Q: What does r2SCAN give for the 12 non-hydroxyl O atoms (those within 4 Å of the defect) at interstitial H (charge +1; as a hydroxyl; nearest metals In at 2.6 Å, In at 2.7 Å, In at 2.8 Å, In at 2.9 Å and Ga at 3.1 Å) in a-InGaZnO (In:Ga:Zn = 4:2:3) (remark: not checked against measurements; a learned potential made the glass; without the cell's charged background, about 0.2 eV higher per unit of positive charge)?
A: The mean initial-state chemical shift in O 1s binding energy with respect to the same sites in the defect-free host is 0.12 eV.

Task: estimate the ωB97M-V/SMD//B3LYP-D4 result for the aqueous-phase hydrolysis of the Si-O linkage by water in the SiF3-OSi(OH)3 cluster representing SiO2 (competing associative path, not the lowest found, 6 extra explicit waters, pure water) (remark: this method missed its lab check; rough, as a constrained structure stands in for a saddle).
Answer: Gibbs energy of activation at 25 °C taken as the largest increase from the reactants or any preceding minimum 31.7 kJ/mol

Q: What does HSE06 give for Au incorporated on the Mo sublattice in molybdite (MoO3)?
A: The dNN(Au–O) at q = -4 is 2.03 Å, the Au dopant offset from the lattice site at q = -4 is 0.09 Å, the dNN(Au–O) at q = -5 is 2.02 Å and the Au dopant offset from the lattice site at q = -5 is 1.03 Å.

Q: What does rev-vdW-DF2 give for the band of the O-H stretch of hydrogen-bonded OH bonded to Si (the lower in wavenumber of 2 such; one mode per cell) at the reacting site before the step Zr-O-H* + HfCl4 → Zr-O-HfCl3* + HCl (earlier: ZrCl4 binds at O-H and loses Cl as HCl, then H2O replaces the grafted group's Cl with OH, releasing HCl (three times)) on α-cristobalite SiO2(101) with 4.9 single silanols per nm² (1.6 nm² cell) (remark: not checked against measurements)?
A: The per-cell infrared absorption intensity for light polarized normal to the surface is 88 km/mol.

Q: What does HSE06 give for interstitial Ru in 4H-SiC in P63mc (net spin 0 μB at charge 0 and 1 μB at charge -1) (remark: one charge is never the lowest (negative U))?
A: The acceptor ionization energy (0/-1) is 2.18 eV and the (0/-1) thermodynamic transition level below the conduction band edge is 0.96 eV.

Q: What does HSE06 give for W incorporated on the Cd sublattice in cubic CdTe?
A: The full width at half maximum of the emission band at 300 K for electron capture at charge +2 is 0.29 eV.

Task: estimate the r2SCAN+rVV10 result for a threefold-coordinated In atom (two P neighbors, one O neighbor, one dangling bond) near the Al2O3/In-terminated InP(001) interface (0.4 Å into the InP from interface 2, the lower cation-terminated (001) face of InP against Al2O3, total charge 0, reaction: In• + HCl → In-Cl + H) (remark: one path at one site in one model; may include a change elsewhere in the stack; not checked against measurements).
Answer: E(separated products) − E(separated reactants) 0.47 eV

Q: What does r2SCAN+rVV10 give for yttrium-doped Hf0.5Zr0.5O2, antipolar orthorhombic phase (Pbca), 12.5% of cation sites doped, 3.12% of oxygen sites vacant as compensation (lattice-matched to the polar phase's (111) plane under +2% biaxial strain, own minimum-energy orientation, cation disorder from a single Hf14Zr14Y4O62 SQS) (remark: not checked against measurements)?
A: The smallest pseudocubic lattice constant is 5.109 Å, the intermediate pseudo-cubic cell parameter is 5.167 Å and the longest pseudocubic lattice constant is 5.273 Å.

Q: What does r2SCAN+rVV10 give for europium-doped HfO2 in the polar Pca2_1 phase, Eu on 6.25% of cation sites with compensating V_O on 1.56% of O sites (zero stress, one Hf30Eu2O63 SQS supercell, coherent switching path through the t-phase) (remark: the tetragonal structure is distorted)?
A: The average anion displacement relative to the cations is 0.536 Å and the Z* of an anion averaged over its travel is -1.94 e.

Task: estimate the r2SCAN result for migration of the Ar interstitial in wurtzite BeO in P6_3mc (path: the lowest for long-range travel, charge 0) (remark: a rival form or path lies close; not checked against measurements).
Answer: lowest principal value of the migration dipole tensor, P_saddle − ⟨P_ground⟩ with the ground state averaged over its orientations (positive when it dilates the lattice) -23.2 eV, second-largest eigenvalue of the migration dipole tensor P_sad − ⟨Pgs⟩, ground state averaged over its orientations, positive sign for dilation 1.0 eV and highest principal value of the activation elastic dipole tensor (saddle point minus orientation-averaged ground state, positive for expansion) 19.3 eV

Task: estimate the r2SCAN+rVV10 result for the etch step (*As)2(*AsH)InBr → the surface without it + InBr(g) (InBr leaving; once the site has reacted with 1 HBr) on clean InAs(110) slab (1.57 nm^2 surface supercell).
Answer: zero-point vibrational energy correction to the reaction energy, final state the separated products -0.04 eV

Q: What does r2SCAN+rVV10 give for a Co monomer on Re(0001) (remark: this method missed its lab check on barriers)?
A: The activation energy for adatom hopping along the easiest direction is 0.205 eV.

Q: What does r2SCAN give for an O atom (bonded to 3 In and 1 Zn; 3.78 Å from the defect) at interstitial H (charge +1; as a hydroxyl; nearest metals In at 2.6 Å, In at 2.7 Å, In at 2.7 Å, Zn at 2.8 Å and In at 2.9 Å) in a-InZnO (In:Zn = 2:1) (remark: such values missed their lab check; a learned potential made the glass; includes a lasting rearrangement of the glass)?
A: The ¹⁷O NMR quadrupolar coupling parameter C_Q is 3.79 MHz and the electric field gradient asymmetry parameter is 0.39.

Task: estimate the HSE06 on HSE06+D3(BJ) geometries result for a Hf atom (bonded to 6 O at 1.96 to 2.23 Å; 4.9 Å from the defect's centre; 2.9 Å into the amorphous HfO2 from the interface) at interstitial H (charge +1; 1.7 Å into the amorphous HfO2 from the interface) in a stack of amorphous HfO2 on single-layer WSe2 (remark: one small model of the interface; includes a wider rearrangement of the stack).
Answer: IAO partial charge on Hf in the ground state 1.55 e

Task: estimate the ωB97M-V//r2SCAN+rVV10 result for the reaction Hf(C2H5)3* + F* + Zn(C2H5)2(g) → Hf(C2H5)4* + ZnF(C2H5)(g) at a top Hf atom (originally bonded to 6 F) on HfOF2 (amorphous) (1.39 nm^2 surface supercell) (remark: not checked against measurements; one site of one small amorphous model).
Answer: energy of reaction for ligand uptake 1.70 eV

Q: What does HSE06 give for Hf incorporated on the Si sublattice neighboring P incorporated on the Si sublattice in β-Si3N4 in P6_3/m (charge 0, spin 1/2, about C1 symmetry, nucleus: Si with 4 N at 1.73 to 1.74 Å, 4.61 Å from the atom with the most spin) (remark: this charge is never the stable one; the isotropic part lacks core polarization)?
A: The ²⁹Si A-tensor principal component of least magnitude is -58.2 MHz, the intermediate-magnitude principal value of the ²⁹Si hyperfine tensor is -58.5 MHz and the ²⁹Si HF tensor principal value Aii (largest in magnitude) is -70.1 MHz.

Task: estimate the TASK on r2SCAN+rVV10 geometries result for a zero-bias junction of FE Hf0.5Zr0.5O2(001) (Pca2_1) with C-terminated TiC(111) on both sides (8 cation planes thick, ordered alloy, rock-salt TiC strained to fit the film, single domain, polarization counted from cubic fluorite) (remark: not checked against measurements; an electrode reconstructed; an interface reacted).
Answer: internal electric field along the film normal (positive along the polarization) 2.9 MV/cm

Task: estimate the r2SCAN result for a Ga atom (bonded to 6 O; 3.63 Å from the defect) at an O vacancy holding one H (charge -1; as H on metal; the missing O was bonded to 1 In and 2 Ga; nearest metals Ga at 1.8 Å, In at 2.1 Å, Ga at 2.4 Å, In at 3.0 Å and Ga at 3.6 Å) in a-InGaO (In:Ga = 1:2) (remark: such values missed their lab check; a learned potential made the glass; it may ionize in a larger cell; metals trap two of the electrons, and in HSE06 such forms are almost never as stable as charge +1).
Answer: NQCC C_Q for Ga-71 13.2 MHz and electric field gradient asymmetry parameter 0.64

Q: What does RPBE ΔSCF on r2SCAN+rVV10 geometries give for a surface Co atom (bonded to H and 9 Co, and to P of the adsorbate; 0.1 Å above the adsorbate-free surface's top heavy atom) beside intact adsorbed PH3 on adsorbate-free Co(0001) (surface concentration Γ = 1.19 nm⁻²) (remark: its lab check passed, but had no case like this; its calibration, in a metal, may not carry over; at best metastable, as a reacted form is lower; about the mean of a spin-split line)?
A: The Co 2p3/2 binding energy (referenced to the Fermi level, calibrated to one measured line) is 778.33 eV.

Q: What does HSE06 on r2SCAN geometries give for an In atom (bonded to 6 O; to 5 O without the defect; 3.45 Å from the defect) at an O vacancy with one H 2.8 Å away (charge -1; as H on metal; the missing O was bonded to 2 In and 2 Ga; the metals nearest to the vacant site are In at 1.8 Å, Ga at 1.9 Å, In at 2.2 Å, Ga at 2.5 Å and Ga at 3.6 Å) in a-InGaO (In:Ga = 2:1) (remark: such values missed their lab check, which had only other elements; a learned potential made the glass; metals trap two of the electrons, and in HSE06 such forms are almost never as stable as charge +1; includes a lasting rearrangement of the glass)?
A: The QCC C_Q for In-115 is -219 MHz.

Q: What does DD-RSH-CAM give for Be on Ge's site in alpha-quartz GeO2 in P3121?
A: The dNN(Be–O) at q = 0 is 1.51 Å, the Be dopant offset from the lattice site at q = 0 is 0.19 Å, the dNN(Be–O) at q = -1 is 1.53 Å, the Be dopant offset from the lattice site at q = -1 is 0.40 Å, the dNN(Be–O) at q = -2 is 1.60 Å and the Be dopant offset from the lattice site at q = -2 is 0.03 Å.

Task: estimate the r2SCAN result for Zn incorporated on the In sublattice neighboring interstitial H in bixbyite In2O3 (6-fold O-coordinated In site, mean distance 2.19 Å, total magnetic moment 1 μB for q = +1 and 0 μB for q = 0, metastable configuration for q = +1) (remark: such values missed their lab check).
Answer: effective vibrational quantum ħΩ at charge +1 along the generalized coordinate Q between charge states +1 and 0 31 meV, lattice relaxation energy in charge state 0, starting from the relaxed structure of charge state +1 0.47 eV, Huang–Rhys factor in charge state 0, starting from the geometry of charge state +1 9.8, effective vibrational quantum ħΩ at charge 0 along the generalized coordinate Q between charge states +1 and 0 38 meV and full width at half maximum of the emission band at 0 K for electron capture at charge +1 0.39 eV

Q: What does rev-vdW-DF2 give for the elementary step Al(CH3)3Cl* → Al(CH3)3* + Cl* on D0₂₃-type ZrAl3(110) with Al termination (remark: this method puts whole depositions too far uphill)?
A: The ΔE_rxn (species adsorbed separately) is -0.70 eV.

Task: estimate the r2SCAN result for a Ga atom (bonded to 5 O; 3.38 Å from the defect) at interstitial H (charge -1; as a hydroxyl; nearest metals Ga at 2.4 Å, Ga at 2.5 Å, In at 2.6 Å, Ga at 3.0 Å and Ga at 3.1 Å) in a-InGaO (In:Ga = 1:5) (remark: such values missed their lab check; a learned potential made the glass; metals trap two of the electrons, and in HSE06 such forms are almost never as stable as charge +1).
Answer: NQCC C_Q for Ga-71 -16.3 MHz and electric field gradient asymmetry parameter 0.39

Q: What does rev-vdW-DF2 give for an ordered monolayer of the sulfonic acid C10H5F17O3S (R-SO3H → RSO3* + H*, R = 1H,1H,2H,2H-perfluorodecyl, H* on a surface anion) on bare monoclinic ZrO2(001) (2.48 molecules per nm², 2 per cell) (remark: not checked against measurements; the surface may rebuild to a lower form; includes a rearrangement of the surface)?
A: The energy change per molecule on reaction of the gas with the uncoated surface (negative if energy is released) is -3.45 eV and the areal reaction energy ΔE/A (uncoated surface and gas as reference, ΔE < 0 favorable) is -8.6 eV/nm².

Q: What does rev-vdW-DF2 give for SiH3Cl on the Si-terminated (10-12) surface of NbSi2 precovered with 5.2 I/nm² (cell cross-section 1.53 nm^2)?
A: The adsorbate Si–H bond length is 1.49 Å and the adsorbate Si–Cl bond length is 2.09 Å.

Q: What does RPBE//rev-vdW-DF2 give for HI adsorbed on Mo(110) with a precoverage of 1.8 CH2CHCHCH2 nm⁻² (cell cross-section 1.12 nm^2) (remark: the same calculation in rev-vdW-DF2 missed its lab check on clean surfaces; the layer has a lower arrangement that the search missed)?
A: The adsorption energy ΔE_ads (exothermic negative) is -0.16 eV.

Q: What does r2SCAN give for an O atom (bonded to 2 Ga and 1 Zn; 3.13 Å from the defect) at an O vacancy (charge 0; the missing O was bonded to 3 Ga; nearest metals Ga at 1.5 Å, Ga at 1.5 Å, Ga at 2.4 Å, Ga at 2.9 Å and Ga at 3.3 Å) in a-GaZnO (Ga:Zn = 5:1) (remark: such values missed their lab check; a learned potential made the glass)?
A: The ¹⁷O NMR quadrupolar coupling parameter C_Q is 6.39 MHz and the electric field gradient asymmetry parameter is 0.70.

Task: estimate the r2SCAN result for Bi diffusion along the coincidence interface between Cu (111) and Ru (0001) (13:12 surface unit cells, twist angle 16.1°, in-plane strain in Ru of -2.7% and -2.7%) (remark: this method missed its lab check; an idealized interface).
Answer: migration energy of the substitutional bismuth–copper vacancy complex along [-101] 1.22 eV and migration energy of the substitutional bismuth–copper vacancy complex along [1-21] 1.22 eV

Task: estimate the r2SCAN+rVV10 on rev-vdW-DF2 geometries result for an ordered monolayer of the phosphonic acid C4H11O3P (R-PO(OH)2 → RPO3H* + H*, R = butyl, H* on a surface anion) on adsorbate-free AlN(10-10) (remark: not checked against measurements; a small difference, which magnifies errors; at one density or more, protons moved, so the layer isn't quite the equation's product; at one density or more, the molecules pull a cation off the surface, and may etch it).
Answer: incremental reaction energy per added molecule (3.24 → 4.32 nm⁻², negative if exothermic) -3.5 eV

Task: estimate the r2SCAN on HSE06 geometries result for a substitutional Sb atom in C in Fd-3m (charge 0, spin 1/2, about C3v symmetry, nucleus: Sb with 7 C at 1.87 to 2.58 Å, part of the defect and with the most spin) (remark: the cell is far too small for this state).
Answer: ¹²¹Sb nuclear quadrupole coupling constant 30.4 MHz and atomic spin population (Voronoi partitioning) 0.043 electrons

Task: estimate the r2SCAN+rVV10 result for the etch step SOCl2(g) → Cl (on 2 La) + SOCl (on 1 La and 1 O), with the surface's La-O formed (SOCl2 breaking its S-Cl bond) on bare hexagonal La2O3(0001) (1.20 nm² cell) (remark: the saddle covers only a later part of the step).
Answer: transition-state shift in the cell's outward dipole moment, referenced to the surface before the step -1.23 e Å